Computed values

ordered Sn₀.₁₂₅Si₀.₈₇₅ [P4̄3m], on the lattice of Si7Ge | DFT (PBEsol) | aggregate compressional wave velocity VP: 7.386 km s⁻¹ | vt (polycrystal): 3.990 km s⁻¹ | Debye temperature derived from elastic moduli: 485.6 K
Cs2SnI6 [Fm-3m] | MACE-MPA-0 (machine-learned potential) | aggregate compressional wave velocity VP: 1.755 km s⁻¹ | vt (polycrystal): 0.870 km s⁻¹ | Debye temperature derived from elastic moduli: 79.91 K
ordered HgTe₀.₇₅Se₀.₂₅ [P4̄3m] | Stillinger-Weber (force field) | aggregate compressional wave velocity VP: 2.820 km s⁻¹ | vt (polycrystal): 1.368 km s⁻¹ | Debye temperature derived from elastic moduli: 143.8 K
gallium monophosphide (GaP) [F4̄3m], on the lattice of InP | DFT (PBE) (remark: doubtful) | aggregate compressional wave velocity VP: 4.548 km s⁻¹ | vt (polycrystal): 3.217 km s⁻¹ | Debye temperature derived from elastic moduli: 348.8 K; vs observed: unstrained GaP (sphalerite, F-43m): Debye temperature 446 K
potassium rubidium cadmium fluoride KRbCd₂F₆ [Fm3̄m] | PET-OMat-S (machine-learned potential) | aggregate compressional wave velocity VP: 4.443 km s⁻¹ | vt (polycrystal): 2.266 km s⁻¹ | Debye temperature derived from elastic moduli: 288.1 K
zinc-blende magnesium monosulfide | PET-OMat-S+D3(BJ) (machine-learned potential) | aggregate compressional wave velocity VP: 6.329 km s⁻¹ | vt (polycrystal): 2.956 km s⁻¹ | Debye temperature derived from elastic moduli: 352.3 K
intermetallic LiZn [Fd3̄m] | PET-OMat-S (machine-learned potential) | aggregate compressional wave velocity VP: 4.180 km s⁻¹ | vt (polycrystal): 2.393 km s⁻¹ | Debye temperature derived from elastic moduli: 324.0 K
barium strontium zirconium oxide BaSrZr₂O₆ [Fm3̄m] | SevenNet-0+D3(BJ) (machine-learned potential) | aggregate compressional wave velocity VP: 7.072 km s⁻¹ | vt (polycrystal): 4.010 km s⁻¹ | Debye temperature derived from elastic moduli: 539.8 K